Calculated properties

According to PBEsol on HSE06 geometries, Ca(Al) in wurtzite aluminum nitride (space group P6₃mc) (charge 0, spin 1/2, about Cs symmetry, nucleus: Al with 4 N at 1.88 to 1.90 Å, 3.27 Å from the atom with the most spin) has a quadrupole coupling constant CQ(²⁷Al) of 1.73 MHz and a net spin within the atom's Voronoi cell of 0.000 electrons.